Computed values

HSE06 on r2SCAN geometries predicts that an O atom (bonded to 4 In; 3.49 Å from the defect) at interstitial H (charge -1; as a hydroxyl; nearest metals In at 2.4 Å, In at 2.5 Å, In at 2.6 Å, In at 2.7 Å and In at 2.9 Å) in a-In–Ga–Zn–O with cation ratio In:Ga:Zn = 10:1:1 (remark: such values missed their lab check; a learned potential made the glass; the structure isn't a minimum in HSE06; it may ionize in a larger cell; metals trap two of the electrons, and in HSE06 such forms are almost never as stable as charge +1; includes a lasting rearrangement of the glass) has a quadrupole coupling C_Q of ¹⁷O of 2.31 MHz.
r²SCAN predicts that an O atom (bonded to 2 In and 2 Zn; 3.54 Å from the defect) at interstitial H (charge +1; as a hydroxyl; nearest metals In at 2.6 Å, In at 2.6 Å, Zn at 2.7 Å, Zn at 2.8 Å and Zn at 3.0 Å) in amorphous indium zinc oxide with an atomic In:Zn ratio of 2:1 (remark: such values missed their lab check; a learned potential made the glass; includes a lasting rearrangement of the glass) has a quadrupole coupling C_Q of ¹⁷O of -1.06 MHz and a field-gradient asymmetry η of 0.68.
LAK on r2SCAN geometries gives an O atom (bonded to 1 In and 3 Zn at 1.98 to 2.13 Å) in amorphous indium zinc oxide with an atomic In:Zn ratio of 1:3 (sample 2, generated by quenching, no defect introduced) (remark: such values missed their lab check; a learned potential made the glass) a quadrupole coupling C_Q of ¹⁷O of -1.34 MHz.
LAK on r2SCAN geometries predicts that an O atom (bonded to 2 In and 1 Ga; 3.90 Å from the defect) at interstitial H (charge +1; as a hydroxyl; nearest metals Ga at 2.4 Å, In at 2.6 Å, Zn at 2.6 Å, Ga at 2.8 Å and In at 3.1 Å) in a-In–Ga–Zn–O with cation ratio In:Ga:Zn = 3:2:1 (remark: such values missed their lab check; a learned potential made the glass) has a quadrupole coupling C_Q of ¹⁷O of 4.43 MHz.